## AlN (F-43m), coherent twin boundary on (111), a rotation twin
PBEsol on r2SCAN geometries results
step in an electron's potential energy across the fault (going towards the cation face): 0.240 eV

## hexagonal SiC (P6$_{3}$mc, hexagonal), (0001) stacking fault (3,2), 4H polytype, Zhdanov symbol read in the direction of the Si-terminated face
PBEsol on r2SCAN geometries results
step in an electron's potential energy across the fault (going towards the cation face): -0.062 eV

## hexagonal BN (P6$_{3}$mc, hexagonal), intrinsic I$_{2}$ fault on the (0001) plane
PBEsol on r2SCAN geometries results
step in an electron's potential energy across the fault (going towards the cation face): -0.083 eV